First-principles data

We ran r²SCAN on NaLiGeF6 (R3) and found that its minimum direct band gap in r2SCAN (starting point of the model) is 7.54 eV.
We ran r²SCAN on Cr3ReB2 (Fdd2) (spin-restricted) and found that its average volume per atom is 9.8 Å^3/atom.